Calculated properties

With transition-state theory on HSE06-D3(BJ)//r2SCAN+rVV10, we obtain for (cyclopentadienyl)indium adsorbed on a full inhibitor layer of (dimethylamino)trimethylsilane (bound by SiMe3(NMe2) + H* → SiC3H9* + C2H7N; 2.8 per nm²), less one molecule per cell, on non-crystalline SiO2 with 4.1 surface OH groups per square nanometer (surface cell area 1.45 nm²) (remark: not checked against measurements; one patch of a glass that a learned potential made; the slab has a lower form; with estimated vibrations) an Arrhenius activation energy of molecular desorption at 250 °C of 0.55 eV, a log10[k_des,mol (s⁻¹)] at 150 °C of 9.5, a log10[k_des,mol (s⁻¹)] at 250 °C of 10.8 and a log10[k_des,mol (s⁻¹)] at 350 °C of 11.6.